ωB97M-V/C-PCM//B3LYP-D4 gives the aqueous Hf(OH)F2-OHf(OH)3 + H3PO4 reaction (Hf–O cleavage, HfO2 cluster model) (3 additional explicit waters, etchant concentration 1 mol/L, via initial coordination of the entering group to the metal) (remark: this method missed its lab check; in ωB97M-V/SMD it lies below a neighboring minimum, so is no barrier from that side; includes the metal's uptake of water; the metal may hold too few waters; forms with a further bridge, which can be much lower, were left out) a Gibbs energy of the second transition state relative to the separated reactants (H transfer, 25 °C) of -149.4 kJ/mol.
rev-vdW-DF2 gives single-layer GaSe stacked on polar single-layer In2Te3 with the α-In2Se3 structure (2×2 on √3×√3, rotated 30°, strain on the polar layer, value with P pointing at GaSe minus value with P pointing away from it) (remark: not checked against measurements; sensitive to the choice of valence shells) a change in energy of 0.68 meV/Å².
ωB97M-V with measured sublimation enthalpies gives the reaction MoH2Cp2(g) + 13 O2(g) → Mo(s) + 10 CO2(g) + 6 H2O(g) (remark: this method missed its lab check) a reaction enthalpy at 298 K of -57.66 eV.
BEEF-vdW on rev-vdW-DF2 geometries predicts that an ordered monolayer of the thiol C10H5F17S (R-SH → RS* + H*, R = 1H,1H,2H,2H-perfluorodecyl, H* on a surface anion) on clean rutile TiO2(110) (grafting density 2.61 molecules/nm², 1 per simulation cell) (remark: this kind of calculation missed its lab check; sensitive to the slab's thickness; such changes were mostly too negative) has a change in work function on coating (the step in the vacuum level, with no band bending) of 0.30 eV.
DD-PBE0 on HSE06 geometries gives Ga on Al's site next to Mg on Al's site in alpha-Al2O3 (space group R-3c) (charge 0, spin 1/2, about C1 symmetry, nucleus: O with 4 Al at 1.88 to 2.03 Å, 2.48 Å from the atom with the most spin) an isotropic ¹⁷O hyperfine coupling a of -20.9 MHz, an axial ¹⁷O hyperfine coupling b (A∥ = a + 2b) of -22.1 MHz, a quadrupole coupling eQVzz/h of ¹⁷O of -0.92 MHz and a net spin on the atom (in its Voronoi cell) of 0.124 electrons.
HSE06+D3(BJ) predicts that V_N+H near the h-BN/1L-WSe2 interface (1.9 Å into the h-BN from interface 1) (remark: one site in one model; includes a wider rearrangement of the stack; its depth differs with its charge; not checked against measurements) has a binding energy (positive if bound) relative to interstitial H 3.3 Å into the h-BN (Fermi level at the VBM of monolayer WSe2) of 0.48 eV, a binding energy (positive if bound) relative to interstitial H 3.3 Å into the h-BN (Fermi level at mid-gap of monolayer WSe2) of 2.23 eV and a binding energy (positive if bound) relative to interstitial H 3.3 Å into the h-BN (Fermi level at the CBM of monolayer WSe2) of 3.23 eV.
r2SCAN predicts that F on O's site next to F on O's site in Si2N2O (space group Cmc21) (in its lowest form at each charge) (remark: the pair may not be bound; its two charges lie on unlike sites or axes; not checked against measurements) has a transition level above valence band (+2/0) of 2.60 eV, a pressure coefficient of the transition level's height above the valence band (+2/0) of -6 meV/GPa and a pressure coefficient of the transition level's depth below the conduction band (+2/0) of 72 meV/GPa.
PBE0-D3(BJ)//ωB97X-D3(BJ) gives the reactant complex of the gas-phase abstraction Al(CH3CH(CH3)O)(CH3)2 + Br → Al(CH3CH(CH3)O)(CH2)(CH3) + HBr (doublet) (remark: not checked against measurements) an enthalpy at 298 K relative to the separated reactants of -134.7 kJ/mol.
r2SCAN predicts that an O atom (bonded to 2 In and 2 Zn; 3.68 Å from the defect) at interstitial H (charge +1; as a hydroxyl; nearest metals Zn at 2.3 Å, Zn at 2.3 Å, Zn at 2.6 Å, Zn at 2.9 Å and In at 3.0 Å) in amorphous In-Zn-O with In:Zn = 1:1 (remark: not checked against measurements; a learned potential made the glass; without the cell's charged background, about 0.2 eV higher per unit of positive charge; with the core hole its sign may differ) has an initial-state O 1s binding-energy shift (relative to its element's mean in the defect-free film) of 0.13 eV and an initial-state O 1s binding-energy shift (relative to the same atom without the defect) of -0.01 eV.
RPBE ΔSCF on r2SCAN+rVV10 geometries predicts that a surface Ta atom (bonded to 10 Ta, and to B of the adsorbate; level with the adsorbate-free surface's top heavy atom; Ta-Ta 2.73 to 3.39 Å, Ta-adsorbate B 2.26 Å) beside reacted BCl3 (split into BCl (on Ta) and 2 × Cl (on Ta)) on bare Ta(110) (coverage 0.81 per nm²) (remark: its lab check passed, but had no case like this; other products may be lower) has a core-level Ta 4f7/2 binding energy (from the Fermi level, calibrated to one measured line) of 21.64 eV and a core-level Ta 4f7/2 binding-energy shift (relative to the substrate's own line) of 0.08 eV.
optB88-vdW//rev-vdW-DF2 predicts that CH2C(OH)CHCO(a) → CH2C(O)CHCO(a) + H(a) on the Pt(111) facet (remark: the same calculation in rev-vdW-DF2 missed its lab check) has an activation barrier from the adsorbed reactant of 0.58 eV and an energy of the transition state relative to the gas-phase reactant of -2.24 eV.
HSE06 gives the oxygen vacancy (V_O) with adjacent lanthanum-for-hafnium substitution (2 La for 2 Hf) near the interface of amorphous InGaZnO4 with amorphous HfO2 (a-HfO2 side of interface 1, d = 5.7 Å) (remark: one site in one model; this method missed its lab check) an isotropic O-17 hyperfine coupling of the atom with the most spin (charge state +1) of -44.8 MHz.
DD-PBE0 on HSE06 geometries gives W_{Hf}–H_{i} in monoclinic HfO2 (charge 0, spin 1/2, about C1 symmetry, nucleus: Hf with 7 O at 2.04 to 2.25 Å, 3.31 Å from the atom with the most spin) (remark: hardly checked against measurements for such a metal; the isotropic part lacks core polarization) an isotropic ¹⁷⁷Hf hyperfine coupling a of 7.14 MHz and an axial ¹⁷⁷Hf hyperfine coupling b (A∥ = a + 2b) of 0.35 MHz.
RPBE//rev-vdW-DF2 predicts that CH3 adsorbed on Al/Rh-terminated RhAl(110) precovered with 3.0 PF3 per nm² (1.01 nm² cell) (remark: the same calculation in rev-vdW-DF2 missed its lab check on clean surfaces) has an adsorption energy (negative if bound) of -1.37 eV and a change in adsorption energy from the clean surface (positive if weaker) of -0.01 eV.
HSE06 predicts that near-interfacial O_i defect in an a-HfO2/a-Al2O3 stack (z = 0.9 Å into a-Al2O3 (z = 0 at interface 2), nearest bonded atoms 2 O at q = +2, 2 Al and 2 Hf at q = -2) (remark: one site in one model; a metastable level; its depth differs with its charge; this method missed its lab check) has a transition level above valence band of amorphous HfO2 (+2/+1) of 1.15 eV, a transition level below conduction band of amorphous HfO2 (+2/+1) of 4.41 eV, a transition level above valence band of amorphous Al2O3 (+2/+1) of 0.94 eV and a transition level below conduction band of amorphous Al2O3 (+2/+1) of 4.50 eV.
PBEsol ΔSCF on HSE06 geometries predicts that a Si atom (bonded to 2 O at 1.64 to 1.67 Å and 2 Si at 2.34 to 2.39 Å; bonded to the added O; 0.4 Å into the Si0.75Ge0.25 from the Si0.75Ge0.25/SiO2 interface at the channel's upper face) at an O vacancy with added H and OH (charge 0; 0.2 Å into the amorphous SiO2 from the Si0.75Ge0.25/SiO2 interface at the channel's upper face) in a stack of HfO2 with an interfacial layer of SiO2 on Si0.75Ge0.25(001) strained to match silicon (remark: atoms' shifts narrowly missed their lab check; one small model of the interface; the alloy is an ordered stand-in; the frozen core made Si's shifts 12% too large in test molecules) has a core-level Si 2p binding-energy shift (relative to the mean line inside the Si0.75Ge0.25 without the defect) of 1.71 eV, an initial-state part of the Si 2p shift (relative to the mean line inside the Si0.75Ge0.25 without the defect) of 1.02 eV and a final-state (screening) part of the Si 2p shift (relative to the mean line inside the Si0.75Ge0.25 without the defect) of 0.69 eV.